hexagonal MnNiAs in P$\bar{6}$2m, hexagonal | DFT (r2SCAN) | minimum Ni–As interatomic distance 2.36 Å | minimum Mn–As interatomic distance 2.55 Å
HfMn6Sn6 in P6/mmm, (10-11) surface, ending in 2 Sn over 3 Mn | DFT (r2SCAN) | magnetic moment within the atomic spheres of the uppermost Mn atoms 3.96 Bohr magnetons
CaTa2O6 in C2/m, (001) surface, ending in half a plane of Ca over O, from the bulk band edges | DFT (r2SCAN) | VBM depth below vacuum 5.4 eV
Pt in Fm-3m, dilute Mn solute | DFT (r2SCAN) (remark: it replaces Pt) | ΔH$_{sol}$ (elemental solute reference) -2.09 eV | solution energy at the solubility limit 0.08 eV | misfit volume ΔV -1.0 Å³ per solute atom | magnetic moment of the solute atom 4.1 Bohr magnetons
hexagonal Na$_{6}$WP$_{4}$ in P6$_{3}$mc, hexagonal, V$_\text{P}^{0}$, site 6c at 0.19 0.81 0.61, P-rich | DFT (r2SCAN) | unrelaxed E$_{form}$ 3.47 eV | change in total magnetic moment 1 Bohr magnetons
SrMgSi in Pnma, neutral Sr vacancy, Sr-rich | DFT (r2SCAN) | unrelaxed E$_{form}$ 2.86 eV | change in total magnetic moment 0.0 Bohr magnetons
tetragonal CsSbClF$_{3}$(112) surface in I$\bar{4}$2m, tetragonal, SbF$_{2}$ termination above 2 F, from the bulk band edges | hybrid DFT (HSE06) | electron affinity χ 1.9 eV
cubic Nb$_{3}$Sb$_{2}$Te$_{5}$ in I$\bar{4}$3m, cubic, H$_\text{i}$, in the growth that favours it most | r2SCAN with HSE06 band edges | energy of formation for net charge +1 with the electron chemical potential at the VBM 0.87 eV | energy of formation for net charge 0 with the electron chemical potential at the VBM 1.97 eV
orthorhombic Ca$_{2}$ZrS$_{4}$(100) surface in Pbam, orthorhombic, S termination above S and Ca | DFT (r2SCAN) | γ$_{surf}$ 0.8 J/m²
black phosphorus (P), S$_\text{P}$, in the growth that favours it most | r2SCAN+rVV10 with HSE06 band edges | ΔH$_{f}$ (E$_{F}$ = E$_{VBM}$ + E$_{g}$/2) 1.39 eV
tetragonal Hf$_{4}$ZrC$_{4}$(110) surface in I4/m, tetragonal, Zr termination above HfC | DFT (r2SCAN) | work function Φ 2.7 eV
Mg(Ta$_{x}$Bi$_{1-x}$)$_{2}$O$_{6}$ (x = 0.643) in P4$_{2}$/mnm, tetragonal, random substitutional alloy | hybrid DFT (HSE06) | computed bandgap energy 2.6 eV